Calculated properties

We ran HSE on tantalum on the aluminum site in Al$_{7}$InN$_{8}$ [Cm] (atomically ordered alloy, substitution at the 4b Wyckoff site, 4 neighbouring N atoms, average site–N distance 1.90 Å) and found that its distance from the Ta atom to its nearest neighbour, N (charge +2) is 1.92 Å, its displacement of the Ta atom from the lattice site (charge +2) is 0.06 Å, its distance from the Ta atom to its nearest neighbour, N (charge +1) is 1.96 Å, its displacement of the Ta atom from the lattice site (charge +1) is 0.19 Å, its distance from the Ta atom to its nearest neighbour, N (charge 0) is 2.05 Å and its displacement of the Ta atom from the lattice site (charge 0) is 0.25 Å.
We ran HSE on tantalum on the boron site in h-boron nitride [P6$_{3}$/mmc] and found that its distance from the Ta atom to its nearest neighbour, N (charge -1) is 1.96 Å, its displacement of the Ta atom from the lattice site (charge -1) is 1.32 Å, its distance from the Ta atom to its nearest neighbour, N (charge -2) is 2.01 Å and its displacement of the Ta atom from the lattice site (charge -2) is 1.42 Å.